Calculated properties

O vacancy near the interface of orthorhombic Hf0.5Zr0.5O2(100) on amorphous SiO2, 1.9 Å into the amorphous SiO2 from interface 1, at a site bonded to 2 Si by TASK (remark: one site in one model; shallow levels aren't counted; the defect moves or rebonds away from this site; a nearby site is lower; a lower state of another sort isn't counted) => equilibrium defect charge state for EF at the orthorhombic Hf0.5Zr0.5O2 VBM 2 e, lowest-energy charge state with the Fermi level at the conduction-band minimum of orthorhombic Hf0.5Zr0.5O2 0.00 e